Computed values

compound  case  method  remark  quadrupole coupling eQVzz/h of ¹⁷O [MHz]  net spin on the atom (in its Voronoi cell) [electrons]
ferroelectric orthorhombic HfO2  vacancy-N pair (V_O–N_O), charge 0, spin 1/2, on the O site with 3 Hf at a mean 2.10 Å and the O site with 4 Hf at a mean 2.18 Å, about C1 symmetry, nucleus: O with 3 Hf at 2.04 to 2.13 Å, 3.23 Å from the atom with the most spin  r2SCAN on HSE06 geometries  the electron may be partly the host's own  1.34  0.050